1. strontium lutetium oxide (space group Pnma, no. 62): r²SCAN distance to the next valence band 0.00 eV
2. Li2Ca5F12 (space group C2/m, no. 12): r²SCAN distance to the next valence band 0.01 eV